Calculated properties

Nb5Se4 (I4/m), Re-on-Nb substitution (Re_{Nb}) (7-fold site), 1-in-15 replacement by r2SCAN => substitutional energy 2.45 eV
Pd7Au (Fm-3m) by rev-vdW-DF2 => density of states within about 0.4 eV of the Fermi energy 1.604 states/eV per atom
Ti5Si3 (P63/mcm) by r2SCAN => unit-cell parameter a 7.445 Å, unit-cell parameter c 5.113 Å; vs observed: a = 7.465, c = 5.162 Å (Mn5Si3 type)
Cs2CeI6 (Fm-3m), (111) surface, 13.6 Å thick film by HSE06 => computed min. direct gap 1.975 eV
ordered MoSSe0.5Te0.5 (Cm), two-dimensional crystal, 1-layer-thick film by HSE06+D3 (remark: doubtful) => VBM depth below vacuum 6.06 eV
InNbO4 (P2/c) by HSE06@PBE => computed VBM–CBM gap 5.13 eV
ordered Sn0.5Ge6.5C (Cm), Al-on-Ge substitution (Al_{Ge}) (site 1 of 13), 1-in-39 replacement by PBEsol => substitutional energy 0.17 eV
monoclinic HfO2 (P21/c), (110) surface, 7.2 Å film by HSE12 => computed VBM–CBM gap 5.83 eV; vs observed: bulk HfO2 (monoclinic, P21/c): band gap = 5.8 eV